gas-phase abstraction reaction of W(CH$_3$)$_6$ with CH$_3$ to give W(CH$_2$)(CH$_3$)$_5$ and CH$_4$ by PW6B95-D3(BJ)//ωB97X-D3(BJ) (remark: the same calculation in ωB97M-V missed its lab check on transition metals' reaction enthalpies; a species has a lower, rearranged form) → reaction enthalpy at 298 K -38.7 kJ/mol
homogeneous gas-phase protolytic reaction between Al(CH$_3$)(OH)Cl and H$_2$O producing Al(OH)$_2$Cl and CH$_4$ by PBE0-D3(BJ)//ωB97X-D3(BJ) → reaction enthalpy at 298 K -117.7 kJ/mol
gas-phase formation of ScBr$_2$Cl and SiBrCl$_3$ from ScBr$_3$ and SiCl$_4$ via ligand exchange by PW6B95-D3(BJ)//ωB97X-D3(BJ) (remark: not checked against measurements) → reaction enthalpy at 298 K 7.6 kJ/mol
gas-phase formation of SnH$_2$Cl$_2$ and BH$_2$Cl from SnHCl$_3$ and BH$_3$ via ligand exchange by ωB97M-V//ωB97X-D3(BJ) (remark: not checked against measurements) → reaction enthalpy at 298 K -21.9 kJ/mol, Gibbs energy of reaction at 100 °C and 1 bar -28.3 kJ/mol, Gibbs energy of reaction at 200 °C and 1 bar -30.1 kJ/mol, Gibbs energy of reaction at 300 °C and 1 bar -31.9 kJ/mol, Gibbs energy of reaction at 400 °C and 1 bar -33.8 kJ/mol
RhCl(PF3)2 + SiH(CH3)3 → RhH(PF3)2 + SiCl(CH3)3 (gas-phase ligand exchange) by ωB97M-V//ωB97X-D3(BJ) (remark: not checked against measurements) → reaction enthalpy at 298 K -25.0 kJ/mol, Gibbs energy of reaction at 100 °C and 1 bar -26.9 kJ/mol, Gibbs energy of reaction at 200 °C and 1 bar -28.0 kJ/mol, Gibbs energy of reaction at 300 °C and 1 bar -29.2 kJ/mol, Gibbs energy of reaction at 400 °C and 1 bar -30.6 kJ/mol
H + RhH(PF$_3$)$_4$ → H$_2$ + Rh(PF$_3$)$_4$ (abstraction, gas phase) by ωB97M-V//ωB97X-D3(BJ) (remark: this method missed its lab check on transition metals' reaction enthalpies) → reaction enthalpy at 298 K -112.6 kJ/mol, Gibbs energy of reaction at 100 °C and 1 bar -125.6 kJ/mol, Gibbs energy of reaction at 200 °C and 1 bar -129.0 kJ/mol, Gibbs energy of reaction at 300 °C and 1 bar -132.3 kJ/mol, Gibbs energy of reaction at 400 °C and 1 bar -135.6 kJ/mol
the gas-phase protolysis Ru(CH3)Cp(CO)2 + HBr → RuCpBr(CO)2 + CH4 by r2SCAN-D4//ωB97X-D3(BJ) (remark: the same calculation in ωB97M-V missed its lab check on transition metals' reaction enthalpies) → reaction enthalpy at 298 K -120.5 kJ/mol
gas-phase formation of SiH$_2$ClN(CH$_3$)$_2$ and SiH(CH$_3$)$_3$ from SiH$_3$N(CH$_3$)$_2$ and SiCl(CH$_3$)$_3$ via ligand exchange by r2SCAN-D4//ωB97X-D3(BJ) (remark: not checked against measurements) → reaction enthalpy at 298 K 0.8 kJ/mol
gas-phase formation of TaH$_4$(CH$_3$O) and SiH$_3$OCH$_3$ from TaH$_3$(CH$_3$O)$_2$ and SiH$_4$ via ligand exchange by CCSD(T)//ωB97X-D3(BJ) (remark: not checked against measurements) → reaction enthalpy at 298 K 133.7 kJ/mol
gas-phase ligand exchange Co(tmeda)Cl2 + SiH3N(CH3)2 → Co(N(CH3)2)(tmeda)Cl + SiH3Cl, tmeda: tetramethylethylenediamine by PBE0-D3(BJ)//ωB97X-D3(BJ) (remark: not checked against measurements) → reaction enthalpy at 298 K 90.6 kJ/mol
the gas-phase protolysis RhH(PF3)4 + HCl → RhCl(PF3)4 + H2 by ωB97M-V//ωB97X-D3(BJ) (remark: this method missed its lab check on transition metals' reaction enthalpies) → reaction enthalpy at 298 K 13.0 kJ/mol, Gibbs energy of reaction at 100 °C and 1 bar 25.0 kJ/mol, Gibbs energy of reaction at 200 °C and 1 bar 28.2 kJ/mol, Gibbs energy of reaction at 300 °C and 1 bar 31.3 kJ/mol, Gibbs energy of reaction at 400 °C and 1 bar 34.4 kJ/mol
the gas-phase protolysis WCl6 + PH3 → W(PH2)Cl5 + HCl by PBE0-D3(BJ)//ωB97X-D3(BJ) (remark: the same calculation in ωB97M-V missed its lab check on transition metals' reaction enthalpies) → reaction enthalpy at 298 K 50.0 kJ/mol
the gas-phase silylation Ni(dmap)2 + Si2H6 → Ni(SiH3)(dmap) + SiH3OCH(CH2N(CH3)2)(CH3), dmap: 1-dimethylamino-2-propoxide by PW6B95-D3(BJ)//ωB97X-D3(BJ) (remark: not checked against measurements) → reaction enthalpy at 298 K 50.1 kJ/mol
gas-phase abstraction by NH$_2$ from the iridium dicarbonyl Ir(EtCp)(CO)2, yielding Ir(cyclo[C(CHCH$_3$)CHCHCHCH])(CO)$_2$ and NH$_3$ by PW6B95-D3(BJ)//ωB97X-D3(BJ) (remark: the same calculation in ωB97M-V missed its lab check on transition metals' reaction enthalpies) → reaction enthalpy at 298 K -84.3 kJ/mol
the gas-phase protolysis Hf(CH3O)3(NH2) + NH3 → Hf(CH3O)2(NH2)2 + CH3OH by r2SCAN-D4//ωB97X-D3(BJ) (remark: the same calculation in ωB97M-V missed its lab check on transition metals' reaction enthalpies) → reaction enthalpy at 298 K 74.4 kJ/mol
gas-phase metathesis InCl$_3$ + Al(N(CH$_3$)$_2$)3 → In(N(CH$_3$)$_2$)Cl$_2$ + Al(N(CH$_3$)$_2$)2Cl by PBE0-D3(BJ)//ωB97X-D3(BJ) (remark: not checked against measurements) → reaction enthalpy at 298 K 4.5 kJ/mol